Calculated properties

orthorhombic Na2RbPO4 (Pmn21, #31); r2SCAN meta-GGA; modulus of elasticity in shear: 20 GPa; elastic modulus (E): 52.9 GPa
CaCuO2 (P4/mmm); r²SCAN+U; formation enthalpy: -2.05 eV/atom
hexagonal Mo2Ti3Ge3 (P63/mcm, #193); r2SCAN meta-GGA; formation enthalpy: -0.53 eV/atom
cubic SnSr3O4 (I-43m, #217); HSE06 hybrid DFT; calculated smallest valence-to-conduction band separation at the same k-point: 2.76 eV; calculated band-gap energy (incl. SOC): 2.53 eV
monoclinic Sn2FeSbO8 (P2, #3); r²SCAN+U; largest local moment: 3.99 μB; spontaneous magnetization: 0.00 T; FM stabilisation energy against the most favourable competing order: -5 meV per magnetic atom
triclinic Ta7NdO19 (P1, #1), temperature: 300; r2SCAN meta-GGA; max. principal κ_L (300 K, BTE, r2SCAN): 6.14 W/(m K); average LTC at room temperature excluding isotope scattering, from r2SCAN Boltzmann transport calculations: 3.34 W/(m K); r2SCAN BTE 4ph share of heat-carrying phonon scattering at room temperature: 9.6 %; phonon mean-free-path at a normalised accumulated thermal conductivity of 0.5 at room temperature (Peierls–Boltzmann equation, r²SCAN): 10.5 nm; κ_lat along the a axis at room temperature from the phonon Boltzmann equation in r2SCAN: 1.83 W/(m K); phonon thermal conductivity along b at room temperature from r²SCAN Boltzmann transport calculations: 6.14 W/(m K)
tetragonal Nb4Ta2Hf (I4/mmm, #139); isotropic Eliashberg theory in r²SCAN; isotropic Migdal–Eliashberg critical temperature: 16.7 K
orthorhombic CdZnC2N4 (I212121, #24); HSE06 hybrid DFT; magnetization M: 0.00 μB per atom
(001)-oriented monoclinic Hf3NdS6 surface (C2/m, #12); r²SCAN+rVV10; surface energy: 0.74 J/m2
SrCo2Al9 (I41/amd), (101) surface, no spin; r2SCAN meta-GGA; surface energy: 1.03 J/m2
hexagonal MoSi2 (P6222, #180); r²SCANh; calculated band-gap energy: 0.48 eV
trigonal Mo2Si2O7 (P-31m, #162); r²SCANh; calculated smallest valence-to-conduction band separation at the same k-point: 2.94 eV; density ρ: 4.28 g/cm3
(101)-oriented tetragonal GeP surface; r2SCAN meta-GGA; surface energy: 0.34 J/m2
rhombohedral HfPbO3 (R-3, #148); r2SCAN meta-GGA; magnetization M: 0.00 μB per atom
hexagonal AlMg2B6 (P6/mmm, #191); r2SCAN meta-GGA; calculated band-gap energy: 0.00 eV
SrPbHg6Ti8O24 (R3), (0001) surface; r2SCAN meta-GGA; surface energy: 0.45 J/m2